DFT (PBEsol) gives CoIr4Zn (P4/mmm, #123) a theoretical density of 18.45 g/cm^3, an average nearest-neighbor distance of 2.632 angstrom, a unit cell dimension a of 2.690 angstrom, a cell parameter along the c axis of 11.11 angstrom and a mean distance d_avg of the 12 nearest atoms from the Ir site of 2.668 angstrom.
DFT (r2SCAN) gives V3PbC (Cmcm, #63) (at 16 GPa) an electronic DOS in a window of about ±0.2 eV centered on the Fermi energy of 0.591 states/eV per atom.
r2SCAN+SOC gives MgHfCo2 (Fm-3m, #225) an electronic DOS in a window of about ±0.2 eV centered on the Fermi energy of 0.207 states/eV per atom.
hybrid DFT (HSE06) predicts that FeCo4Pt6Mn (Pmm2) (remark: doubtful: it relaxed to a cell whose proportions differ from the given one's by over 8%) has an electronic DOS in a window of about ±0.4 eV centered on the Fermi energy of 0.270 states/eV per atom, a spin polarisation of the electronic states near the Fermi level of -25.45 % and a highest spin magnetic moment among all atomic sites of 4.355 μB.
r2SCAN+SOC predicts that BaCu2SnGe (I4mm, #107) (+1.2% biaxial strain parallel to (001)) has a theoretical VBM–CBM gap of 0.00 eV.
DFT (r2SCAN) gives Ni7Co (R-3m, #166) a theoretical density of 9.151 g/cm^3, an average nearest-neighbor distance of 2.394 angstrom, a unit cell dimension a of 3.922 angstrom, a cell parameter along the c axis of 19.20 angstrom and a mean distance d_avg of the 8 nearest atoms from the Ni site of 2.401 angstrom.
GLLB-SC predicts that Cd2HgSnTe4 (P1, #1) has an electron effective mass m* of 0.18 m_e.
PET-MAD-S 1.6 (machine-learned potential) predicts that SrPbW2Se8 (I-4) has a modulus of rigidity (Hill average) of 9.66 GPa, a modulus of elasticity (Hill average) of 26.44 GPa, a C11 of 50.48 GPa, a C12 of 34.48 GPa, a C13 of 24.92 GPa and a C33 of 38.65 GPa.